wurtzite zinc monoxide [P63mc, hexagonal], N–Ag complex (NO–AgZn), charge +2, spin 1, about Cs symmetry, nucleus: Zn with 4 O at 1.92 to 2.11 Å, 2.89 Å from the atom with the most spin, mean of 2 alike | DD-PBE0 on HSE06 geometries (remark: the isotropic part lacks core polarization) | isotropic ⁶⁷Zn hyperfine coupling a 4.68 MHz | axial ⁶⁷Zn hyperfine coupling b (A∥ = a + 2b) 1.08 MHz